Simulation summary

1. initially bare Si(100), with buckled dimers (p(2×2)), then modified (added HBr: 6.8 per nm²), recoil ejection of H from the surface, kick along the outward normal to the H atom, which has 1 H-Si bond to the surface and lies 1.61 Å below the highest atom, 1.18 nm² cell at 0 K: r²SCAN (remark: on a coarse k-mesh that may miss the band edges) calculated VBM–CBM gap of the slab before the recoil kick 1.80 eV